Simulation summary

* FeCoNi2 (P-3m1, #164), neutral iron antisite on the cobalt site (Fe(Co)), 36-atom cell, from the pure elements: MACE-MPA-0 (machine-learned potential) formation energy -0.16 eV
* Fe2NiGa (P4/mmm, #123), neutral iron antisite on the gallium site (Fe(Ga)), 32-atom cell, from the pure elements: r2SCAN (remark: doubtful: it includes the strain energy of another functional's geometry) formation energy 0.80 eV
* Al7As6Sb (R3m), neutral H interstitial, 42-atom cell, from the pure elements: HSE06 (remark: doubtful: it includes the strain energy of another functional's geometry) formation energy 1.78 eV
* V5O12 (P1, #1), neutral vanadium vacancy (Vac(V)) (site 4 of 5), 34-atom cell, O-rich: WC (remark: doubtful: it includes the strain energy of another functional's geometry) formation energy 2.77 eV
* YWN3 (Cmcm, #63), neutral tungsten vacancy (V(W)), 30-atom cell, from the pure elements: HSE06 (remark: doubtful: it includes the strain energy of another functional's geometry) formation energy 12.60 eV
* La3SeS2 (P-3m1), neutral La vacancy (next to 6 S), 24-atom cell, from the pure elements: PET-MAD-S 1.6 (machine-learned potential) formation energy 2.47 eV
* RuNiAl12 (Amm2, #38), neutral aluminum vacancy (V(Al)) (next to 9 Al and 2 Ni), 28-atom cell, from the pure elements: r2SCAN formation energy 0.23 eV
* MgLa7 (Fm-3m, #225), neutral magnesium antisite on the lanthanum site (Mg(La)) (next to 12 La), 32-atom cell, Mg-rich: LDA (remark: doubtful: it includes the strain energy of another functional's geometry) formation energy 0.18 eV